Computed values

bare W(110), MoF6 adsorbed on a full inhibitor layer of ethanol (bound by EtOH → C2H5O* + ½ H2; 6.7 per nm²), less one molecule per cell,, 1.48 nm² cell, gas at 10 Pa
functional: transition-state theory on rev-vdW-DF2//r²SCAN+rVV10
remark: not checked against measurements; each molecule is taken to wait as the bound ion; the adsorbed precursor is ionized, so this holds only at about one per cell; the reference layer relaxed to a lower form; with estimated vibrations
log10 of the equilibrium fractional coverage by the intact molecule, ignoring reactions (400 °C): -0.5